K5V3F14 in Cccm by r2SCAN+U → m*_DOS (electrons) 15 m_0, effective conduction band density of states (300 K) 1.5e+21 cm^-3, energy of the next same-spin conduction band above the lowest conduction band 0.20 eV, m*_DOS,h 19 m_0, N_V (300 K) 2e+21 cm^-3, valence-band separation E_v1 − E_v2 within the VBM spin channel 0.01 eV
C14H8N2O4 in Pc by r2SCAN+rVV10 → m*_DOS (electrons) 7.3 m_0, effective conduction band density of states (300 K) 5e+20 cm^-3, CB1–CB2 separation 0.00 eV, m_h* 6.3 m_0, m*_DOS,h 6.0 m_0, N_V (300 K) 3.7e+20 cm^-3